Calculations on N on O's site next to N on O's site in alpha-quartz GeO2 in P3121 (charge -1, spin 1/2, about C1 symmetry) with PBEsol on HSE06 geometries (remark: this charge is never the stable one) yield a net spin on all the Ge atoms of 0.02 electrons, a net spin on all the N atoms of 0.91 electrons and a net spin on all the O atoms of 0.07 electrons.